crystal & symmetry & case & method & remark & Bader charge of the Ta atom in charge state +5 [e] & Bader charge of the Ta atom in charge state +4 [e] \\
\hline
rhombohedral BaTiO3 & R3m & interstitial Ta & r2SCAN & the guest may have taken a host atom's site & 2.92 & 2.97 \\